DFT results

1. tetragonal magnesium difluoride, point defect Sb_Mg: r²SCAN distance from the Sb atom to its nearest neighbour, F (charge -1) 2.21 Å, displacement of the Sb atom from the lattice site (charge -1) 0.03 Å, distance from the Sb atom to its nearest neighbour, F (charge -2) 2.13 Å, displacement of the Sb atom from the lattice site (charge -2) 0.96 Å, distance from the Sb atom to its nearest neighbour, F (charge -3) 2.18 Å, displacement of the Sb atom from the lattice site (charge -3) 1.06 Å
2. dehydrated amorphous SiO2 with 1.4 free OH groups per nm² and strained, exposed Si atoms, reaction HfCl4 → HfCl3* + Cl* at a full inhibitor layer of butanethiol (bound by BuSH → C4H9S* + H*; 0.7 per nm²), 1.45 nm² cell, gas at 10 Pa: transition-state theory on HSE06-D3(BJ)//r2SCAN+rVV10 (remark: not checked against measurements; from a constrained structure, not a true saddle; one patch of a glass that a learned potential made; the product can fall back, so it assumes a further step that takes 1 s; the slab has a lower form; with estimated vibrations) log10 of the net rate per site in s⁻¹, ignoring competing reactions (150 °C) 1.7, log10 of the net rate per site in s⁻¹, ignoring competing reactions (250 °C) -0.8, log10 of the net rate per site in s⁻¹, ignoring competing reactions (350 °C) -2.7
3. amorphous In-Ga-Zn-O (In:Ga:Zn = 10:1:1), In atom (with a share of the trapped electrons; neighbours O at 2.11, 2.14, 2.26 and 2.27 Å; nearest metal In at 3.11 Å; 1.75 Å from the defect) at an O vacancy holding one H (charge -1; as H on metal; the missing O was bonded to 4 In; nearest metals In at 1.7 Å, In at 1.9 Å, In at 2.2 Å, In at 3.1 Å and In at 3.7 Å): HSE06 ΔSCF on r2SCAN geometries (remark: not checked against measurements; a learned potential made the glass; it may ionize in a larger cell; metals trap two of the electrons, and in HSE06 such forms are almost never as stable as charge +1; without the cell's charged background, about 0.2 eV higher per unit of positive charge) core-level In 3d binding-energy shift (relative to its element's mean in the defect-free film) -0.71 eV
4. cluster of 2 copper atoms on a bare (10-10)-oriented wurtzite ZnO substrate, lowest form found, unreacted with the surface: rev-vdW-DF2 (remark: the same calculation in r2SCAN+rVV10 missed its lab check) binding energy per atom against isolated adatoms (positive if bound) 0.59 eV, energy to detach one atom as an isolated adatom 1.17 eV, energy per atom relative to the bulk metal 1.22 eV, binding energy per atom against free atoms (positive if bound) 2.38 eV
5. monoclinic hafnium dioxide (space group P21/c), C_O–Si_Hf pair, charge +1, spin 1/2, on the O site with 4 Hf at a mean 2.20 Å, about C1 symmetry, nucleus: O with 3 Hf at 2.01 to 2.13 Å, 3.13 Å from the atom with the most spin: r2SCAN on HSE06 geometries (remark: this charge is never the stable one; in a test radical the isotropic part was over 25% off the all-electron value) isotropic ¹⁷O hyperfine coupling a -4.38 MHz, axial ¹⁷O hyperfine coupling b (A∥ = a + 2b) -2.15 MHz
6. loss of one N(CH3)2 ligand from Al(N(CH3)2)2(acac)* to form Al(N(CH3)2)(acac)* and N(CH3)2* on the Al/Sc termination of Al3Sc(111), acac: acetylacetonate: r2SCAN+rVV10//rev-vdW-DF2 (remark: this method puts whole depositions too far uphill) reaction energy (each species adsorbed separately) 0.00 eV
7. hydroxylated monoclinic ZrO2(-111) with 4.5 bridging OH/nm², reaction O-Hf(NMe2)3* + H2O → O-Hf(NMe2)2(OH)* + HNMe2 (co-reactant's ligand exchange; following O-H* + Hf(NMe2)4 → O-Hf(NMe2)3* + HNMe2; the grafted Hf is bonded to two O of the surface), 1.33 nm² cell: transition-state theory on RPBE//r2SCAN+rVV10 (remark: r2SCAN+rVV10 missed its lab check on barriers; the barrier may be largely the molecule's release from another site) log10 of the rate constant of crossing the barrier in s⁻¹ (from the adsorbed state, 400 °C) 5.0
8. ZrCl4 bound to hydroxylated bixbyite-phase Y2O3(111), areal density of bridging OH 3.1/nm², coverage 0.52 per nm², intact: r2SCAN+rVV10 (remark: at best metastable, as a reacted form is lower in r2SCAN+rVV10; a bond of the surface opens) net Bader charge on the adsorbate -0.40 e, vacuum level shift on adsorption 1.33 eV
9. iridium (space group Fm-3m), unsupported 0.68-nm-thick nanosheet with (110) faces, made, 5 atomic layers, with 9.5 N atoms/nm² adsorbed in an ordered layer on the top face, 300 K, current along [001]: RPBE on rescaled r2SCAN geometries (remark: not checked against measurements) ballistic conductance per width 8.62 G₀/nm, ballistic conductance per cross-sectional area 0.972 ×10¹⁵ S/m², ratio to the bulk's ballistic conductance per area 0.484, ratio to the bulk's conductivity (at the same constant relaxation time) 0.179
10. tetragonal (P42/nmc) ZrO2 with Al on 6.25% of the cation sites, compensating vacancies on 1.56% of the O sites and uncompensated vacancies on 3.12% of the O sites, stress-free, one quasi-random Zr30Al2O61 cell: r²SCAN (remark: not checked against measurements) mean optical permittivity 5.38
11. clean C(100)-(2×1) surface of diamond, with symmetric dimers, after uptake of 23.7 F atoms/nm², 1.01 nm² cell: HSE06//r2SCAN+rVV10 (remark: a rebuilt layer, which a real surface needn't reach; r2SCAN+rVV10 missed its lab check on level shifts; r2SCAN+rVV10's magnetism here may be an artefact) highest occupied level of the slab (relative to vacuum) -9.34 eV, lowest unoccupied level of the slab (relative to vacuum) -5.17 eV
12. single gas-phase pair of neutral Ca and In atoms, lowest electronic state found, relative to the separate atoms: scalar-relativistic LDA (remark: not checked against measurements) interaction energy (2 Å apart) 3.328 eV, interaction energy (2.2 Å apart) 1.182 eV, interaction energy (2.4 Å apart) 0.091 eV, interaction energy (2.6 Å apart) -0.390 eV, interaction energy (2.8 Å apart) -0.806 eV
13. gaseous SnMe(OH)3, name: trihydroxo(methyl)tin: ωB97X-D3(BJ) Hirshfeld charge on the Sn atom 0.74 e, Hirshfeld charge on the methyl ligand -0.03 e, Hirshfeld charge on each hydroxo ligand -0.24 e
14. gas-phase dissociative electron attachment e⁻ + HfCl(OMe)2 → Hf(OMe)2 + Cl⁻: ωB97M-V//ωB97X-D3(BJ) (remark: not checked against measurements) thermochemical threshold energy at 0 K 1.43 eV
15. polar Pca2₁ ZrO2 containing Zn on 9.38% of cation sites together with compensating O-site vacancies on 4.69% of O sites, stress-free, one quasi-random Zr29Zn3O61 cell: r²SCAN (remark: not checked against measurements) Hill bulk modulus 193 GPa, Hill shear modulus 83 GPa
16. pristine (100) surface of TiN, reaction EtSH → SEt* + H* (by S-H scission, with the H going to the surface's N; EtSH = ethanethiol), 1.16 nm² cell: r2SCAN+rVV10 Bader charge of the reacting Ti atom at the transition state 1.86 e, Bader charge of the reacting N atom at the transition state -1.74 e, Bader charge of the reacting S atom at the transition state -0.42 e, Bader charge of the reacting H atom at the transition state 0.27 e